DFT results

compound, space group, system, functional, remark, ΔE_sub [eV]
Zr4Ru2N, Fd-3m, "W substituting for Zr (6-fold site), 1 in 16", LDA, doubtful: it includes the strain energy of another functional's geometry, 0.84
ordered W0.5Mo0.5S1.5Te0.5, No. 156, "Bi-on-Te substitution, 1 in 4", PET-MAD-S 1.6+D3(BJ) (machine-learned potential), -, 0.73